Computed values

Mg2Si (space group Fm-3m), -2% biaxial strain in the (111) plane by r²SCAN0 => computed minimum direct band gap 3.462 eV, total energy per atom referenced to zero strain 8.394 meV per atom, direction-averaged in-plane stress σ_ip (positive for tension) -3.218 GPa [measured: unstrained Mg2Si (fluorite, Fm-3m): smallest direct gap 2.1 eV (Γ15 to Γ1 transition, from optical spectra)]